| compound | case | theory | remark | result |
|---|---|---|---|---|
| vacancy-compensated Hf-doped zinc-blende AlN (Hf on 6.25% and vacancies on 2.08% of cation sites) | 0 GPa, Al44Hf3N48 quasirandom supercell, single configuration | r2SCAN+rVV10 | not checked against measurements | energy relative to the wurtzite phase 62.9 meV per formula unit |
| low-density a-InGaZnO4 model with ρ = 5.24 g·cm⁻³ | O atom (neighbours Ga at 1.87 Å (which has 4 O), Zn at 1.96 Å (4 O), In at 2.04 Å (5 O)), defect-free, melt-quenched sample 3 | LAK ΔSCF on r2SCAN geometries | not checked against measurements; a learned potential made the glass | core-level O 1s binding-energy shift (relative to its element's mean in the defect-free film) 0.01 eV |